Computed values

According to DFT (PBE), Zr$_{2}$HfScN in #36 (remark: doubtful: the average over energy may be far from the value at the Fermi level itself, and can even change the other way) has a DOS within ~0.4 eV of E$_{F}$ of 0.713 states/eV per atom.
According to PBEsol+D3, a 2D form of CuO (cupric oxide) has a DOS within ~0.4 eV of E$_{F}$ of 0.442 states/eV per atom.
At the optB88-vdW level, Ni$_{5}$Zr in #216 (remark: doubtful) shows a DOS within ~0.4 eV of E$_{F}$ of 1.038 states/eV per atom.
At the DFT (PBE) level, ordered PdGe$_{0.5}$Si$_{0.5}$ in #31 shows a DOS within ~0.4 eV of E$_{F}$ of 0.283 states/eV per atom.
According to r2SCAN meta-GGA, TaCrS$_{4}$ in #187 has a DOS within ~0.4 eV of E$_{F}$ of 0.408 states/eV per atom.
According to DFT (PBE), a neutral Ti-on-W antisite in TiWCu in P3m1 (27-atom cell) has a DOS within ~0.4 eV of E$_{F}$ of 1.149 states/eV per atom.
According to vdW-DF-cx, ScCu2N2Cl in P-6m2 has a DOS within ~0.4 eV of E$_{F}$ of 0.766 states/eV per atom.
At the DFT (PBEsol) level, SnCo$_{2}$Sc$_{2}$Si in #42 shows a DOS within ~0.4 eV of E$_{F}$ of 0.889 states/eV per atom and a maximum spin magnetic moment on a single atom of 0.000 μ_B.